Simulation summary

r2SCAN run on CaCoS2O8 (#12), neutral H_i, 36-atom simulation cell finished: calculated width of the largest electronic gap close to E_F = 1.777 eV, calculated gap between the highest occupied and lowest unoccupied levels = 0.000 eV
HSE06 run on Cs4Au2AsBi (#38), neutral Li_i, 32-atom simulation cell finished: calculated width of the largest electronic gap close to E_F = 1.058 eV, calculated gap between the highest occupied and lowest unoccupied levels = 0.000 eV
PBEsol0 run on In2Al2AsSb3 (P3m1) finished: calculated width of the largest electronic gap close to E_F = 0.925 eV, calculated gap between the highest occupied and lowest unoccupied levels = 0.925 eV
evGW0@PBEsol run on KNaS (#129) finished: calculated width of the largest electronic gap close to E_F = 4.285 eV, calculated gap between the highest occupied and lowest unoccupied levels = 4.285 eV
HSE12 run on alpha-nickel molybdate, Na_Mo (site 2 of 2), substituted fraction x = 1/4 finished: calculated width of the largest electronic gap close to E_F = 2.889 eV, calculated gap between the highest occupied and lowest unoccupied levels = 2.889 eV, total spin magnetic moment of the cell = 7 μ_B, max. atomic spin moment m_s = 1.765 μ_B [measured: undoped NiMoO4 (C2/m): band gap = 2.2 eV]
GW (G0W0@r²SCAN) run on HfTi2GeO8 (#6), neutral Hf_Ti (site 2 of 2), 24-atom simulation cell finished: calculated width of the largest electronic gap close to E_F = 5.778 eV, calculated gap between the highest occupied and lowest unoccupied levels = 5.778 eV
HSE06 run on Al5Sb3Se3 (#25) finished: calculated width of the largest electronic gap close to E_F = 1.498 eV, calculated gap between the highest occupied and lowest unoccupied levels = 1.498 eV
rev-vdW-DF2 run on Cd2Zn2SSe3 (#160), Te_Se (next to 4 Zn), substituted fraction x = 1/12 finished: calculated width of the largest electronic gap close to E_F = 0.494 eV, calculated gap between the highest occupied and lowest unoccupied levels = 0.494 eV